Computed values

| formula | space group | case | functional | remark | result |
|---|---|---|---|---|---|
| a-In-Ga-O (cation ratio In:Ga = 3:1) | - | In atom (bonded to 6 O; 3.18 Å from the defect) at interstitial H (charge -1; as a hydroxyl; nearest metals In at 2.5 Å, In at 2.5 Å, In at 2.6 Å, In at 2.8 Å and In at 3.2 Å) | r2SCAN | such values missed their lab check, which had only other elements; a learned potential made the glass; metals trap two of the electrons, and in HSE06 such forms are almost never as stable as charge +1; includes a lasting rearrangement of the glass | ¹¹⁵In NQCC (C_Q) 204 MHz; EFG tensor asymmetry 0.32 |
| amorphous HfAl2O5 | - | one Ne atom, at one cell's bottleneck, centred 1.75 Å from the nearest atom of the undisturbed glass, closest contact Ne to Al 2.02 Å | transition-state theory on r2SCAN+rVV10 | not checked against measurements; a learned potential made the glass; bonds of the glass change; what the saddle joins is unconfirmed; the barrier is only a lower bound for its path; uncertain by an order of magnitude or more; a real film may be far more permeable | log10 P at 25 °C for that cell (dilute-gas permeability P in mol/(m·s·Pa)) -71.3; log10 P at 200 °C for that cell (dilute-gas permeability P in mol/(m·s·Pa)) -50.2; log10 P at 400 °C for that cell (dilute-gas permeability P in mol/(m·s·Pa)) -39.5 |
| MgZnO2 (Pmc21) with Sb on 3.12% of the Mg sites (6.6×10²⁰ cm⁻³) | - | ordered alloy, periodic array of neutral dopants, at the undoped r2SCAN lattice, no spin-orbit coupling | TASK on r2SCAN geometries | not checked against measurements | centroid of the Sb p resonance in the conduction band relative to E_VBM 4.70 eV; bottom of the Sb p level in the conduction band (above the valence band edge) 4.55 eV; E_top of the Sb p conduction-band level, E − E_VBM 4.77 eV; occupancy of the Sb-derived p level in the CB 0.0 %; share on Sb of the Sb p level in the conduction band 41 % |
| the transition state of the gas-phase protolysis MoCl4 + PH3 → Mo(PH2)Cl3 + HCl | - | triplet path | ωB97X-D3(BJ) | - | breaking Mo–Cl bond length 2.62 Å; Mo-Cl Mayer bond order (breaking bond) 0.53; breaking H–P bond length 1.70 Å; H-P Mayer bond order (breaking bond) 0.45; forming Mo–P bond length 2.44 Å; Mayer bond order of the incipient Mo···P bond 0.96 |
| gas-phase dissociative ionization e⁻ + NiCl2(tmeda) → NiCl2⁺ + tmeda + 2 e⁻ | - | tmeda: tetramethylethylenediamine | ωB97M-V//ωB97X-D3(BJ) | not checked against measurements; a ground state's spin is unsure; spin-contaminated | 0 K thermochemical limit for the reaction 13.78 eV |
| inward migration of atomic hydrogen at the (100) surface of copper | - | the most weakly bound atom of an adsorbed layer of 15.4 H atoms/nm² (9 per cell), with the others left on the surface, from its most stable site on the surface to that up to 2.15 Å deep, no tunneling | BEEF-vdW + harmonic transition-state theory on rescaled rev-vdW-DF2 geometries and vibrations | not checked against measurements; a lower minimum on the outer side makes the barrier from there higher; rough, as the saddle is mainly a motion of other atoms; the saddle leads to a state with another adatom moved | log₁₀(k/s⁻¹) at 200 °C 11.7; log₁₀(k/s⁻¹) at 300 °C 11.9; log₁₀(k/s⁻¹) at 400 °C 12.1 |
| zinc blende gallium(III) arsenide | - | Ta_{i} defect, charge +2, spin 3/2, about Td symmetry | PBEsol on HSE06 geometries | - | net unpaired spin on all arsenic atoms combined 0.93 electrons; net unpaired spin on all gallium atoms combined 0.51 electrons; net unpaired spin on all tantalum atoms combined 1.56 electrons |
| free-standing HfO2 slab (parent phase: monoclinic P21/c, orientation: (111), cation layers: 6) | - | bare, doped with 2 La for Hf and 1 O vacancy per 49 Å² cell, dopants in the outermost cation layer | one-shot HSE06 on r2SCAN+rVV10 orbitals and geometries | not checked against measurements | dopant solution energy (source: hexagonal La2O3, sink: monoclinic HfO2) -0.831 eV per La |
| gas-phase ion-pair formation e⁻ + Hf(GeH3)(NMe2)3 → Hf(NMe2)3⁺ + GeH3⁻ + e⁻ | - | - | ωB97M-V//ωB97X-D3(BJ) | not checked against measurements | 0 K thermochemical limit for the reaction 6.79 eV |
| monoclinic zirconium dioxide | - | vanadium dopant on a Zr site, charge -1, spin 1, about C1 symmetry, nucleus: V with 7 O at 2.02 to 2.33 Å, part of the defect and with the most spin | r2SCAN on HSE06 geometries | not checked against measurements | CQ(⁵¹V) -4.62 MHz |
| N_O with added H near the a-HfO2/a-In2O3 interface | - | 2.3 Å into the amorphous In2O3 from interface 1 | HISS | one site in one model; a metastable level in HSE06; the glass itself may hold the carrier; the passivant doesn't stay bonded at the defect; includes a wider rearrangement of the stack; the same calculation in HSE06 missed its lab check | trap energy ET − EV for the +3/+2 transition, with respect to the a-In2O3 valence band 2.50 eV |
| As dangling bond (backed by one Al, one Ga and one In) with added S near the interface of Al2O3 on As-terminated In0.5Ga0.5As(001) | - | 0.8 Å into the In0.5Ga0.5As from interface 2, the lower As-terminated (001) face of In0.5Ga0.5As against Al2O3 | HISS | one site in one model; the carrier is trapped on other atoms nearby; the site was built around H, so may be tight; a lower structure may be missing; the passivant also bonds to other atoms; not checked against measurements | binding energy Eb referenced to an isolated S atom, positive for a bound state, with the defect charge unchanged at 0 3.55 eV |
| GaN | P63mc | Be on Ga's site at the threading mixed (a+c) dislocation, Burgers vector 1/3⟨11-23⟩, line along [0001], glide plane (1-100), lowest core structure found, one defect per 10.4 Å of line | r2SCAN | - | distance between beryllium and its closest atom in the bulk, charge -1 1.83 Å; Löwdin partial charge of Be in the bulk for the -1 charge state 1.56 e |
| CuAl2 (copper dialuminide) | I4/mcm, #140 | Co diffusion by exchange with a vacancy, starting from Co on Al's site and a vacancy of Al, whose lowest pair has Co moved to Cu's site | PBEsol on r2SCAN geometries | the same calculation in r2SCAN missed its lab check | Ea for diffusion at constant cv 0.72 eV |
| aqueous-phase scission of the Si-N linkage of the cluster Si(NH2)2F-N(SiH3)2 (model for Si3N4) by HO2⁻, keeping the anion's O-O bond unbroken | - | 3 further explicit waters, etchant at 1 mol/L, associative path | r2SCAN-D4/SMD//B3LYP-D4 | this method missed its lab check; the change with temperature is unreliable; probably overstates the barrier, as another protonated group would leave first; ωB97M-V's Si-N barriers are far below those from measured etch rates | decadic logarithm of the Eyring–Polanyi rate per bond in s⁻¹ at 80 °C with etchant at 1 mol dm⁻³ 2.0 |
| diamond cubic Si | Fd-3m | Al on Si's site next to interstitial C, net spin 0 μB at charge +1 and 1 μB at charge 0, in a metastable form at charge 0 | r2SCAN | it has rearranged away from the named sites; the same atoms are lower as another defect | offset ΔQ of the potential energy curve minima for charge states +1 and 0 0.73 amu^½ Å; largest atomic displacement between the +1 and 0 charge states 0.05 Å |